[PBEsol+U] ordered Ba0.5Sr0.5HfO3 (P4/mmm, No. 123): calculated electronic band gap = 3.5 eV
[MACE-MPA-0 (machine-learned potential)] Nb2WCN2 (P3m1, No. 156), (11-20) facet, 4.4 Å film: surface energy = 2.3 J/m^2
[DFT-PBE] Cu7Ni5Al4 (P-43m, No. 215): density = 7.324 g/cm3, average nearest-neighbor distance = 2.482 angstrom, unit-cell edge length a = 5.768 angstrom, mean interatomic distance between copper and its 8 nearest neighbouring atoms = 2.500 angstrom, mean interatomic distance between nickel and its 8 nearest neighbouring atoms = 2.494 angstrom
[DFT-HSE06] alpha-cristobalite silica, (100) facet, 5.1 Å film: electron affinity χ = 2.5 eV [measured: SiO2 (amorphous): electron affinity 0.9 eV (298 K)]
[DFT-PBEsol] Si2CGe (R3m), (11-20) surface, 3.5 Å film: electron affinity χ = 4.2 eV
[r2SCAN+D3(BJ)] selenium disulfide (C2, No. 5), point defect Li_i^{0}, 24-atom cell: total spin magnetic moment of the cell = 1 Bohr magnetons, largest on-site spin moment = 0.292 Bohr magnetons
[LAK] Ti3Se4 (P6_3/m, No. 176), point defect V_Se^{0} (6-fold site), 28-atom cell, Ti-rich (remark: doubtful: it includes the strain energy of another functional's geometry): E_f = 1.3 eV
[DFT-PBEsol] rutile manganese(II) fluoride, point defect Fe_Mn, 1 in 8 (remark: doubtful: it includes the strain energy of another functional's geometry): substitution energy = 1.2 eV
[DFT (LDA)] GeSi5 (Imm2) (remark: doubtful: it includes the strain energy of another functional's geometry): formation energy = 0.0 eV/atom
[DFT-r2SCAN] TaCo2Al (P4/mmm, No. 123), (110) facet, 3.9 Å film: calculated electronic band gap = 0.0 eV
[PW91] Rb2MnS2 (Ibam, No. 72), point defect Au_Mn, 1 in 6 (remark: not the ground state): total spin magnetic moment of the cell = 24 Bohr magnetons, largest on-site spin moment = 4.281 Bohr magnetons
[DFT (LDA)] CoCuAl2 (Cmmm, No. 65), point defect Ni_Cu (next to 6 Al and 4 Co), 1 in 9: substitution energy = -0.6 eV